r2SCAN predicts that Y3N2 [Pnma, No. 62] has a spectral bandwidth of optical hyperbolicity of 0.00 eV, a CIE 1976 a,b chroma of 19, a CIELAB L* of 65, an a* of 2, a b* of 19 and a lowest plasma energy ħω_p over all polarisations of 2.09 eV.
r2SCAN gives L12 LiAl3 a spectral bandwidth of optical hyperbolicity of 0.00 eV, a CIE 1976 a,b chroma of 4, a CIELAB L* of 90, an a* of 0.00, a b* of -4 and a lowest plasma energy ħω_p over all polarisations of 8.83 eV.
r2SCAN predicts that L12 ZrIr3 [Pm-3m] has a spectral bandwidth of optical hyperbolicity of 0.00 eV, a CIE 1976 a,b chroma of 7, a CIELAB L* of 75, an a* of 6, a b* of -4 and a lowest plasma energy ħω_p over all polarisations of 6.25 eV.
r2SCAN+rVV10 predicts that Ag3O [P-31m, No. 162] has a spectral bandwidth of optical hyperbolicity of 0.00 eV, a CIE 1976 a,b chroma of 5, a CIELAB L* of 69, an a* of 0.00, a b* of -5 and a lowest plasma energy ħω_p over all polarisations of 1.73 eV.
r2SCAN+rVV10 gives LiCuMo2N4 [R3m] a spectral bandwidth of optical hyperbolicity of 0.00 eV, a CIE 1976 a,b chroma of 4, a CIELAB L* of 63, an a* of -2, a b* of -4 and a lowest plasma energy ħω_p over all polarisations of 1.10 eV.
r2SCAN gives TaW2Si4N9 [P3m1, No. 156] a spectral bandwidth of optical hyperbolicity of 0.00 eV, a CIE 1976 a,b chroma of 4, a CIELAB L* of 59, an a* of -3, a b* of -1 and a planar-surface αs of 75 %.
r2SCAN+rVV10 gives Ni2RuIr2 [C2/m, No. 12] a spectral bandwidth of optical hyperbolicity of 0.00 eV, a CIE 1976 a,b chroma of 2, a CIELAB L* of 90, an a* of -1, a b* of 2 and a lowest plasma energy ħω_p over all polarisations of 3.97 eV.
r2SCAN predicts that Sc2RuAl [Fm-3m, No. 225] has a spectral bandwidth of optical hyperbolicity of 0.00 eV, a CIE 1976 a,b chroma of 6, a CIELAB L* of 74, an a* of -5, a b* of 2 and a lowest plasma energy ħω_p over all polarisations of 4.35 eV.
r2SCAN gives Zr5C4Cl2 [P-3m1, No. 164] a spectral bandwidth of optical hyperbolicity of 0.00 eV, a CIE 1976 a,b chroma of 14, a CIELAB L* of 63, an a* of -11, a b* of -8 and a lowest plasma energy ħω_p over all polarisations of 0.99 eV.
r2SCAN predicts that La2YPo3 [P-3m1] has a spectral bandwidth of optical hyperbolicity of 0.00 eV, a CIE 1976 a,b chroma of 18, a CIELAB L* of 48, an a* of 18, a b* of -3 and a lowest plasma energy ħω_p over all polarisations of 4.29 eV.
r2SCAN predicts that Ta2Zn3Ga14Ge [R-3m, No. 166] has a spectral bandwidth of optical hyperbolicity of 0.00 eV, a CIE 1976 a,b chroma of 2, a CIELAB L* of 88, an a* of 1, a b* of -1 and a lowest plasma energy ħω_p over all polarisations of 3.82 eV.
r2SCAN predicts that LiGa2 [P6222, No. 180] has a spectral bandwidth of optical hyperbolicity of 0.00 eV, a CIE 1976 a,b chroma of 2, a CIELAB L* of 90, an a* of -1, a b* of -1 and a lowest plasma energy ħω_p over all polarisations of 5.28 eV.
r2SCAN predicts that La3RhAu5In3 [P3m1, No. 156] has a spectral bandwidth of optical hyperbolicity of 0.00 eV, a CIE 1976 a,b chroma of 15, a CIELAB L* of 77, an a* of 7, a b* of 14 and a lowest plasma energy ħω_p over all polarisations of 2.80 eV.
r2SCAN predicts that PtTe4 [P4/m] has a spectral bandwidth of optical hyperbolicity of 0.00 eV, a CIE 1976 a,b chroma of 3, a CIELAB L* of 90, an a* of -1, a b* of 2 and a lowest plasma energy ħω_p over all polarisations of 5.01 eV.
r2SCAN gives Ge4Mo3N9 [Pm] a spectral bandwidth of optical hyperbolicity of 0.00 eV, a CIE 1976 a,b chroma of 2, a CIELAB L* of 62, an a* of 1, a b* of -1 and a lowest plasma energy ħω_p over all polarisations of 0.00 eV.
r2SCAN gives Cu10Si3 [P-43m, No. 215] a spectral bandwidth of optical hyperbolicity of 0.00 eV, a CIE 1976 a,b chroma of 5, a CIELAB L* of 86, an a* of 0.00, a b* of 5 and a lowest plasma energy ħω_p over all polarisations of 3.36 eV.
r2SCAN gives Ti8Si [I4/mmm, No. 139] a spectral bandwidth of optical hyperbolicity of 0.00 eV, a CIE 1976 a,b chroma of 2, a CIELAB L* of 77, an a* of 2, a b* of -1 and a lowest plasma energy ħω_p over all polarisations of 2.83 eV.